Simulation summary

## Hf(SeO3)2 in P-3
a fit to the RPA's screening (on r2SCAN's bands) results
screening parameter: 1.34 Å⁻¹

## CsGeTe2 in P21/c
a fit to the RPA's screening (on r2SCAN's bands) results
screening parameter: 1.07 Å⁻¹

## CaMg(TeO3)2 in P21/c
a fit to the RPA's screening (on r2SCAN's bands) results
screening parameter: 1.38 Å⁻¹

## ordered BeSe0.5S0.5 in P-4m2
a fit to the RPA's screening (on r2SCAN's bands) results
screening parameter: 1.30 Å⁻¹